First-principles data

[r2SCAN] HfPt2Zn [Fm-3m]: wavelength of the dip in R(λ) = 470 nm, reflectance at the dip minimum = 26 %
[r2SCAN] YAuZn [P63/mmc]: wavelength of the dip in R(λ) = 410 nm, reflectance at the dip minimum = 31 %
[r2SCAN] Ti4GaSnC2 [P-6m2, No. 187]: wavelength of the dip in R(λ) = 450 nm, reflectance at the dip minimum = 43 %
[r2SCAN] Y6Ru5Ga [Immm, No. 71]: wavelength of the dip in R(λ) = 460 nm, reflectance at the dip minimum = 38 %
[r2SCAN] ScZrC [P21/c]: wavelength of the dip in R(λ) = 430 nm, reflectance at the dip minimum = 29 %
[r2SCAN] CaMg2Pt [Cmcm]: wavelength of the dip in R(λ) = 410 nm, reflectance at the dip minimum = 44 %
[r2SCAN] Ti3Ru2Pd [P4/mmm]: wavelength of the dip in R(λ) = 720 nm, reflectance at the dip minimum = 49 %
[r2SCAN] BaSr4Zn [P4/mmm]: wavelength of the dip in R(λ) = 730 nm, reflectance at the dip minimum = 59 %
[r2SCAN] In [Cmce, No. 64]: wavelength of the dip in R(λ) = 720 nm, reflectance at the dip minimum = 64 %
[r2SCAN] Sr3Ac2N4 [C2/m, No. 12]: wavelength of the dip in R(λ) = 650 nm, reflectance at the dip minimum = 25 %
[r2SCAN] Mg3AgAl3Ge2 [P-62m, No. 189]: wavelength of the dip in R(λ) = 560 nm, reflectance at the dip minimum = 57 %
[r2SCAN] Ca2MgRh2 [P4/mbm]: wavelength of the dip in R(λ) = 490 nm, reflectance at the dip minimum = 49 %